Calculated properties

crystal & space group & functional & result \\
\hline
Y5Sc4 & I4/mmm & r²SCAN & Y 4d partial density of states at the Fermi level per eV per Y atom 1.11; Sc 3d partial density of states at the Fermi level per eV per Sc atom 0.90 \\
monoclinic Ag₅Cu₂La₄ & P2/m & r²SCAN & La 5d partial density of states at the Fermi level per eV per La atom 1.25; La 4f partial density of states at the Fermi level per eV per La atom 0.13; Cu 3d partial density of states at the Fermi level per eV per Cu atom 0.080; Ag 4d partial density of states at the Fermi level per eV per Ag atom 0.041 \\
orthorhombic Co₅Y₂B₂ & Cmcm & r²SCAN & Y 4d partial density of states at the Fermi level per eV per Y atom 0.33; Co 3d partial density of states at the Fermi level per eV per Co atom 0.74; B 2p partial density of states at the Fermi level per eV per B atom 0.16 \\
hexagonal CsC₈ & P6/mmm & r²SCAN & C 2p partial density of states at the Fermi level per eV per C atom 0.18 \\
rhombohedral GaAg₆MgBa₂ & R3̄m & r²SCAN & Ba 5d partial density of states at the Fermi level per eV per Ba atom 0.95; Ag 4d partial density of states at the Fermi level per eV per Ag atom 0.043; Ga 4s partial density of states at the Fermi level per eV per Ga atom 0.082; Ga 4p partial density of states at the Fermi level per eV per Ga atom 0.51 \\
Zr2Fe2Zn & Immm & r²SCAN & Zr 4d partial density of states at the Fermi level per eV per Zr atom 1.03; Fe 3d partial density of states at the Fermi level per eV per Fe atom 0.66; Zn 3d partial density of states at the Fermi level per eV per Zn atom 0.019 \\
La2Sc2O5 & Imma & r²SCAN & La 5d partial density of states at the Fermi level per eV per La atom 0.063; La 4f partial density of states at the Fermi level per eV per La atom 0.036; Sc 3d partial density of states at the Fermi level per eV per Sc atom 0.068; O 2p partial density of states at the Fermi level per eV per O atom 0.007 \\
IrBe2 & Cmcm & r²SCAN & Ir 5d partial density of states at the Fermi level per eV per Ir atom 0.23 \\
orthorhombic Rh₃MnV₂ & Cmmm & r²SCAN & V 3d partial density of states at the Fermi level per eV per V atom 0.88; Mn 3d partial density of states at the Fermi level per eV per Mn atom 0.42; Rh 4d partial density of states at the Fermi level per eV per Rh atom 0.37 \\
Pu2Os3Si & R-3m & r²SCAN & Pu 6d partial density of states at the Fermi level per eV per Pu atom 0.37; Pu 5f partial density of states at the Fermi level per eV per Pu atom 2.73; Os 5d partial density of states at the Fermi level per eV per Os atom 0.77; Si 3p partial density of states at the Fermi level per eV per Si atom 0.15 \\
orthorhombic AlGa₂Cu₂Ba & Cmcm & r²SCAN & Ba 5d partial density of states at the Fermi level per eV per Ba atom 0.33; Cu 3d partial density of states at the Fermi level per eV per Cu atom 0.075; Ga 4s partial density of states at the Fermi level per eV per Ga atom 0.022; Ga 4p partial density of states at the Fermi level per eV per Ga atom 0.30; Al 3p partial density of states at the Fermi level per eV per Al atom 0.13 \\
Sr2PdAg3Ga4 & P-4m2 & r²SCAN & Sr 4d partial density of states at the Fermi level per eV per Sr atom 0.56; Pd 4d partial density of states at the Fermi level per eV per Pd atom 0.26; Ag 4d partial density of states at the Fermi level per eV per Ag atom 0.079; Ga 4s partial density of states at the Fermi level per eV per Ga atom 0.054; Ga 4p partial density of states at the Fermi level per eV per Ga atom 0.70 \\
hexagonal SnPd₂Y & P6₃/mmc & r²SCAN & Y 4d partial density of states at the Fermi level per eV per Y atom 0.56; Pd 4d partial density of states at the Fermi level per eV per Pd atom 0.17; Sn 5s partial density of states at the Fermi level per eV per Sn atom 0.025; Sn 5p partial density of states at the Fermi level per eV per Sn atom 0.59 \\
orthorhombic Ga₄Pd₂Y₅ & Pbam & r²SCAN & Y 4d partial density of states at the Fermi level per eV per Y atom 0.72; Pd 4d partial density of states at the Fermi level per eV per Pd atom 0.11; Ga 4s partial density of states at the Fermi level per eV per Ga atom 0.026; Ga 4p partial density of states at the Fermi level per eV per Ga atom 0.41 \\
rhombohedral Al₉LaCa₂ & R3̄m & r²SCAN & Ca 3d partial density of states at the Fermi level per eV per Ca atom 0.34; La 5d partial density of states at the Fermi level per eV per La atom 0.93; La 4f partial density of states at the Fermi level per eV per La atom 0.16; Al 3p partial density of states at the Fermi level per eV per Al atom 0.31 \\
tetragonal Al₂Sr & P4/nmm & r²SCAN & Sr 4d partial density of states at the Fermi level per eV per Sr atom 0.20; Al 3p partial density of states at the Fermi level per eV per Al atom 0.13 \\